DFT results

Sn(NMe2)4 adsorbed on amorphous SiO2 with 4.1 Si-CH3 per nm² (molecularly adsorbed at 0.69 per nm²) was studied in HSE06-D3//r²SCAN+rVV10 (remark: not checked against measurements; one small patch, and a learned potential made the glass), where its E_ads (negative for stable adsorption) equals -0.93 eV. the reaction BH2(CF3)(g) + e⁻ → BH2⁺(g) + CF3⁻(g) + e⁻ was studied in r²SCAN-D4//ωB97X-D3(BJ) (remark: not checked against measurements), where its 0 K thermochemical threshold energy equals 11.12 eV.